Q: What does RPBE-D3//r²SCAN+rVV10 give for AlEt3 adsorbed on Ge(100)-(2×1), with one Cl on each dimer atom (adsorbed as the whole molecule, 0.78 per square nanometre) (remark: not checked against measurements; counts from the monomer, though the vapour can be largely dimers; at best metastable, as a reacted form is lower in r2SCAN+rVV10)?
A: The energy of adsorption, negative when adsorption is favorable is -0.47 eV.

Q: What does CCSD(T)//ωB97X-D3(BJ) give for the gas-phase ion-pair formation e⁻ + GaCl2(SMe) → GaCl(SMe)⁺ + Cl⁻ + e⁻ (remark: not checked against measurements)?
A: The thermochemical threshold at 0 K is 8.12 eV.

Q: What does transition-state theory on r²SCAN+rVV10 with RPBE's prefactor give for a single Mo adatom on the Co(0001) surface whose outermost layer is one-quarter Ti (remark: not checked against measurements; the added element's arrangement is assumed; the prefactor is assumed, and may be tenfold off)?
A: The rate constant k_ex(25 °C) per path for exchange with a surface atom is 1.9e-14 s⁻¹, the rate constant k_ex(100 °C) per path for exchange with a surface atom is 3.9e-09 s⁻¹, the rate constant k_ex(250 °C) per path for exchange with a surface atom is 0.0045 s⁻¹ and the rate constant k_ex(400 °C) per path for exchange with a surface atom is 10 s⁻¹.

Task: estimate the a mean-field microkinetic model on optB88-vdW//rev-vdW-DF2 (worse than guessing on published processes) result for thermal ALD of RhSi on Si-terminated MnP-type RhSi(011) (axes b < a < c) from RhH(PF3)4, then SiH4, then H2 (doses: 10 Pa for 2 s then 100 Pa for 10 s then 100 Pa for 10 s, with 5 s purges) (remark: this model missed its lab check; growth from the precursor alone may be false; some by-products' volatility is assumed).
Answer: T_min of the ALD window (scan range 50–400 °C) 400 °C and T_max of the ALD window (temperature scan from 50 to 400 °C) 400 °C

Task: estimate the binary-encounter-Bethe (BEB) theory on Hartree-Fock orbitals with an ωB97M-V threshold result for gaseous GeCl3(NEt2) (name: trichloro(diethylamino)germane) (remark: not checked against measurements).
Answer: Maxwellian electron-impact ionization rate coefficient at T_e = 2 eV 3.9e-16 m³/s, Maxwellian electron-impact ionization rate coefficient at T_e = 3 eV 3.6e-15 m³/s, Maxwellian electron-impact ionization rate coefficient at T_e = 5 eV 2.6e-14 m³/s and Maxwellian electron-impact ionization rate coefficient at T_e = 10 eV 1.5e-13 m³/s

Q: What does r²SCAN+rVV10 give for a substrate-free HfO2 film with a thickness of 8 cation layers, cut parallel to the (011) plane of the polar Pca21 crystal (polar axis along c, 4 H2O adsorbed on each surface per 37 Å² cell) (remark: not checked against measurements)?
A: The expansion (+) or contraction (−) of the 1–2 cation layer spacing relative to bulk (numbering starts at the face the polarization points toward) is -9.0 %, the expansion (+) or contraction (−) of the 2–3 cation layer spacing relative to bulk (numbering starts at the face the polarization points toward) is 4.0 %, the expansion (+) or contraction (−) of the 3–4 cation layer spacing relative to bulk (numbering starts at the face the polarization points toward) is 0.3 %, the expansion (+) or contraction (−) of the 4–5 cation layer spacing relative to bulk (numbering starts at the face the polarization points toward) is 1.4 %, the expansion (+) or contraction (−) of the 5–6 cation layer spacing relative to bulk (numbering starts at the face the polarization points toward) is 0.6 % and the expansion (+) or contraction (−) of the 6–7 cation layer spacing relative to bulk (numbering starts at the face the polarization points toward) is -0.6 %.

Q: What does HSE06 ΔSCF on r²SCAN geometries give for an In atom (with a share of the trapped electrons; neighbours O at 2.16, 2.18, 2.19 and 2.38 Å; nearest metal In at 2.86 Å; 2.07 Å from the defect) at an O vacancy holding one H (charge -1; as H on metal; the missing O was bonded to 1 In, 1 Ga and 2 Zn; nearest metals In at 1.7 Å, In at 2.1 Å, Zn at 2.2 Å, Ga at 2.7 Å and Zn at 3.2 Å) in In-Ga-Zn oxide (amorphous, 1:1:2 metal atomic ratio) (remark: not checked against measurements; a learned potential made the glass; metals trap two of the electrons, and in HSE06 such forms are almost never as stable as charge +1; includes a lasting rearrangement of the glass; without the cell's charged background, about 0.2 eV higher per unit of positive charge)?
A: The In 3d chemical shift in binding energy, referenced to the average of all In sites in the defect-free film is -0.40 eV.

Task: estimate the PBE0-D3(BJ)/SMD//B3LYP-D4 result for the splitting of the silicon model compound Si(OH)3-SiH3 at the Si-Si bond by NH3 in water (1 M etchant, 3 more waters treated explicitly, associative channel) (remark: this method missed its lab check).
Answer: ΔG(separated reactants → reactant complex) at 25 °C 6.1 kJ/mol, first transition-state free energy referenced to the reactants at infinite separation (silicon–nitrogen bond formation, 25 °C) 51.6 kJ/mol, G(first intermediate, adduct) − G(separated reactants) at 25 °C 45.5 kJ/mol, Gibbs energy change from the separated reactants to transition state 2 (Si–Si bond scission) at 25 °C 96.9 kJ/mol, Gibbs free energy of the second intermediate (bond cleaved, new group on the central atom) relative to the separated reactants at 25 °C 74.3 kJ/mol and TS3 free energy referenced to the free reactants (H transfer, 25 °C) 74.0 kJ/mol

Task: estimate the r²SCAN+rVV10 result for SiMe3(OH) adsorbed on β-Si3N4(0001) with 6.0 NH2 and 6.0 NH per nm² (adsorbed as the whole molecule, 0.67 per square nanometre) (remark: not checked against measurements).
Answer: energy of adsorption, negative when adsorption is favorable -0.67 eV

Q: What does GGA-PBEsol give for Ca-alloyed BaZrO3 perovskite with 6 Ca on the Ba sublattice per 8 formula units (single quasirandom supercell, fully relaxed at zero pressure, P42mc phase, pseudocubic lattice parameters a ≤ b ≤ c) (remark: the same calculation in r2SCAN+rVV10 missed its lab check; the perovskite cell's tilts and polarity may come from its cation order; the cell is polar, so this may be a frozen ferroelectric's response)?
A: The frequency of the soft mode polarized along a is 125 cm⁻¹, the soft-mode wavenumber along b is 44 cm⁻¹, the soft TO mode frequency for E ∥ c is 44 cm⁻¹, the proportion of the ionic dielectric response along a arising from the soft phonon is 0.14, the fraction of the b-axis ionic permittivity due to the soft mode is 0.54 and the relative weight of the soft mode in the phonon part of the permittivity (E ∥ c) is 0.54.

Task: estimate the RPBE + harmonic transition-state theory on rescaled rev-vdW-DF2 geometries and vibrations result for hydrogen outdiffusion at the iridium (111) surface (1.7 H/nm², subsurface (≤ 2.15 Å deep) → surface, most stable site of each, w/o tunneling).
Answer: log₁₀[k(200 °C)/s⁻¹] 12.8, log₁₀[k(300 °C)/s⁻¹] 12.9 and log₁₀[k(400 °C)/s⁻¹] 12.9

Task: estimate the RPBE//rev-vdW-DF2 result for N2H4 adsorbed on Ru(0001) precovered with 0.6 cymene per nm² (1.59 nm² cell, cymene: p-cymene) (remark: the same calculation in rev-vdW-DF2 missed its lab check on clean surfaces; the clean surface's cell may differ in width).
Answer: ΔE_ads relative to the clean surface (positive = weaker adsorption) 0.27 eV

Q: What does rev-vdW-DF2 give for the reaction BI3* → BI2* + I* on Mo(110) precovered with 23.2 B per nm² (1.12 nm² cell)?
A: The stretched B-I bond length in the TS geometry (bond breaking) is 2.98 Å, the abs(ν_imag) at the TS, rigid slab is 51 cm⁻¹, the net Bader charge of the adsorbate at the transition state is -0.03 e and the ZPE difference between transition state and initial state is 0.00 eV.

Task: estimate the ωB97X-D3(BJ) result for gaseous NbCl5(CO)⁻ (doublet, anion of: carbonylpentachloroniobium).
Answer: shortest centre–ligand Nb–Cl bond distance 2.341 Å, longest Nb(center)–Cl(ligand) distance 2.408 Å, internuclear separation R(Nb–C) 2.287 Å, minimum bond angle θ(C–Nb–Cl) 77 °, maximum C-Nb-Cl angle 180 ° and min ∠Cl-Nb-Cl 89 °

Q: What does ωB97M-V with measured sublimation enthalpies give for the reaction Rh(acac)(cod)(g) + 24 H2O(g) → Rh(s) + 13 CO2(g) + 67/2 H2(g) (acac: acetylacetonate, cod: 1,5-cyclooctadiene) (remark: this method missed its lab check)?
A: The ΔH_r at 298 K is 10.51 eV.

Task: estimate the DD-r²SCAN result for the Y_Si defect in low quartz (SiO2) (spin-polarized, total moment 2 μB at charge state +1 and 1 μB at charge state 0) (remark: it has rearranged away from the named sites; the same atoms are lower as another defect; such values missed their lab check).
Answer: vertical emission energy for recombination of a conduction band electron with the defect in charge state +1 5.72 eV, E_opt (vertical), electron photoionization to the conduction band from charge 0 9.50 eV, vertical emission energy for radiative capture of a hole by the defect in charge state 0 1.08 eV and vertical optical transition energy for hole ionization at q = +1 4.86 eV

Task: estimate the r²SCAN result for brittle cleavage along a (111) sheet of Mg solutes occupying Si lattice sites in Si (Fd-3m) (Γ_Mg = 1.95 nm⁻² (1 per 4 primitive 2D cells), cell charge q = 0, cleaved between atomic planes spaced by 2.36 Å).
Answer: rigid-body separation energy E_sep at a crack opening of 0.25 Å 0.219 J/m2, rigid-body separation energy E_sep at a crack opening of 0.45 Å 0.562 J/m2, rigid-body separation energy E_sep at a crack opening of 0.59 Å 0.829 J/m2, rigid-body separation energy E_sep at a crack opening of 0.65 Å 0.945 J/m2, rigid-body separation energy E_sep at a crack opening of 0.9 Å 1.409 J/m2 and rigid-body separation energy E_sep at a crack opening of 1.4 Å 2.153 J/m2

Q: What does r²SCAN-D4//ωB97X-D3(BJ) give for gaseous SeH(NHMe) (name: hydrido(methylamido)selenium) (remark: not checked against measurements)?
A: The IP_vert is 8.91 eV, the IP_ad is 7.82 eV, the EA_ad (anion is a loosely bound fragment complex) is 0.55 eV and the VDE of the anion (dissociated into weakly bound fragments) is 2.54 eV.

Task: estimate the rev-vdW-DF2 with HSE06 band edges result for the Pt_C defect in 4H-SiC (at the 2a Wyckoff position, CN = 4 (Si), d_avg = 1.89 Å, Δμ_i = 0 for all exchanged species, referenced to the pure elements) (remark: not converged with the cell's size; not checked against measurements).
Answer: formation energy (E_F = E_g/2) 4.05 eV and ground-state defect charge for E_F − E_V = E_g/2 2 e

Task: estimate the HSE result for O-vacancy defect in an a-In-Zn-O film composition of In:Zn = 1:2 (atomic) (E_F = E_C, 26 sampled sites capable of trapping electrons) (remark: a learned potential made the glass; not checked against measurements).
Answer: fraction of sites with stable charge state +2 81 % and fraction of sites with stable charge state 0 19 %

Q: What does LAK on r²SCAN geometries give for a Ga atom (bonded to 4 O at 1.79 to 1.88 Å) in amorphous InGaZnO4 (sample 5, generated by quenching, no defect introduced) (remark: such values missed their lab check; a learned potential made the glass)?
A: The ⁷¹Ga C_Q is 19.1 MHz.

Task: estimate the HSE06//r²SCAN+rVV10 result for Ti_1 on monolayer MoS2 (remark: the same calculation in r2SCAN+rVV10 missed its lab check on barriers; the adatom is metastable, as it's lower once it enters or rearranges the surface; it may sink or react before it hops; functionals disagree on its spin).
Answer: lowest hopping diffusion barrier 0.392 eV

Q: What does PBEsol + a Boltzmann size-effect model give for LuOs2Si2 (I4/mmm) (grain-boundary-free, perfectly rough surfaces (p = 0), orientationally averaged) (remark: not checked against measurements; its bulk resistivity comes from a calculation that missed its lab check)?
A: The resistivity of a 5 nm wide square wire at 295 K is 39.3 μΩ cm, the resistivity of a 10 nm wide square wire at 295 K is 27.8 μΩ cm, the resistivity of a 20 nm wide square wire at 295 K is 22.1 μΩ cm and the resistivity of a 50 nm wide square wire at 295 K is 18.9 μΩ cm.

Q: What does r²SCAN+rVV10//rev-vdW-DF2 give for the reaction TiH(CH3)Cl2* + H* → Ti(CH3)Cl2* + H2* on Al-terminated γ-TiAl(110) (remark: this method puts whole depositions too far uphill; the energy of spin polarization is rev-vdW-DF2's; the slab's lower magnetic state isn't used)?
A: The ΔE_r (each adsorbed species calculated separately) is 1.26 eV.